We ran PBEsol on HfTiN2Se (C2/m) and found that its mean atomic volume is 13.7 Å³/atom.
When orthorhombic Ba4 Cu1 Pt7 (Cmm2) (near configuration) is calculated with r²SCAN+SOC, the N(E) within ~0.4 eV of EF is 0.445 states/eV per atom.
When the (001) surface of CoNiInSb (P21) (15.3 Å film) is calculated with HSE06, the N(E) within ~0.2 eV of EF is 0.298 states/eV per atom.
When a neutral selenium vacancy defect (site 5 of 5) in trigonal Hf2 S1 Se5 Ta1 (P3m1) (pure-element reservoirs, 36-atom supercell) is calculated with HSE06+D3(BJ) (remark: doubtful: it includes the strain energy of another functional's geometry), the defect formation energy is 4.36 eV.
We ran HSE06 on the (110) monoclinic Nb1 Rh1 surface (P2_1/m) (film 9.5 angstroms in thickness) and found that its N(E) within ~0.2 eV of EF is 0.690 states/eV per atom.
We ran MS-PBEl on monoclinic Ge2 Ni3 Pd1 Si2 Ti2 (C2) (remark: doubtful: it includes the strain energy of another functional's geometry) and found that its E_f is -0.50 eV/atom.
We ran HSE06 on the (001) monoclinic Ni3 Si4 surface (C2/m) (film 9.0 angstroms in thickness) and found that its vacuum work function is 4.40 eV.
We ran r²SCAN+rVV10 on rhombohedral I2 Mg2 Se1 (R-3m) (remark: doubtful: it includes the strain energy of another functional's geometry) and found that its E_f is -1.45 eV/atom.
When a substitutional phosphorus impurity at the sulfur site in orthorhombic Co1 Rb2 S2 (Ibam) (doped with 5% phosphorus) is calculated with PBEsol (remark: not the ground state), the unit-cell parameter a is 6.928 Å, the b-axis lattice constant is 13.01 Å, the lattice parameter c is 5.922 Å, the mean dopant-site bond length (CN = 2) is 2.116 Å and the volumetric strain based on volume per atom is 0.092 %.
When the (110) tetragonal Ba1 Ge1 P2 surface (I-42d) (film 20.3 angstroms in thickness) is calculated with r²SCAN+SOC, the electron affinity is 2.87 eV.
When a substitutional lead impurity at the aluminum site in rhombohedral Al1 Ba2 Mg3 (R-3m) (1 out of 4) is calculated with r²SCAN, the unit-cell parameter a is 6.420 Å, the lattice parameter c is 16.04 Å, the mean dopant-site bond length (CN = 6) is 3.344 Å and the volumetric strain based on volume per atom is 1.037 %.
When a substitutional oxygen impurity at the nitrogen site (site 3 of 4) in trigonal C2 N4 Ta3 W3 (P3m1) (1 out of 16) is calculated with r²SCAN, the N(E) within ~0.4 eV of EF is 0.229 states/eV per atom.